With HSE06 hybrid DFT, we obtain for tungsten in an interstitial position in tetragonal barium titanate (space group #99) (remark: the perfect host is probably unstable at 0 K; the guest may have taken a host atom's site; this charge state isn't settled) a nearest-neighbour distance d$_{NN}$ of W (neighbour: O), charge +6 of 1.79 Å, a nearest-neighbour distance d$_{NN}$ of W (neighbour: O), charge +5 of 1.83 Å, a nearest-neighbour distance d$_{NN}$ of W (neighbour: O), charge +4 of 1.85 Å and a nearest-neighbour distance d$_{NN}$ of W (neighbour: O), charge +3 of 1.86 Å.